Computed values

ordered Hg0.25Zn0.75S (Pmn2_1, orthorhombic), (010) facet, top layer HgZnS, then S; r2SCAN meta-GGA; surface energy 0.38 J/m²
Zr3Ta3N (Fd-3m), (100) surface, ending in half a plane of Ta2N2 over 2 Ta; r2SCAN meta-GGA; surface energy 2.11 J/m²
BaTeS3 (Pnma, orthorhombic), (011) facet, top layer S, then Ba; r²SCAN+rVV10; surface energy 0.36 J/m²
CuGeO3 (P21/c), (10-2) surface, ending in O over CuGeO; r2SCAN meta-GGA; surface energy 0.68 J/m²
CrRhSnO6 (P42nm), (100) surface, ending in 3 O over CrRhSn; r2SCAN meta-GGA; surface energy 1.41 J/m²
ZnSb2F12 (P-1, triclinic), (001) facet, top layer F, then F, F and Sb; r²SCAN+rVV10; surface energy 0.15 J/m²
AgSrTeF (P4/nmm, tetragonal), (101) facet, top layer Sr, then AgF; r2SCAN meta-GGA; surface energy 0.51 J/m²
PtCaSb (Pnma, orthorhombic), (001) facet, top layer Ca, then PtSb; r2SCAN meta-GGA; surface energy 1.07 J/m²